DFT results

DFT-PBEsol run on wurtzite GaN doped with 33.3% La on the cation sites, (0001) growth plane, +2% biaxial strain, one quasi-random Ga32La16N48 simulation cell, free of domain walls (remark: not checked against measurements) finished: stress-form piezoelectric constant (e31) = -0.82 C/m2, stress-form piezoelectric constant (e15) = -0.60 C/m2, piezoelectric stress constant e31,f of a clamped thin film = -1.81 C/m2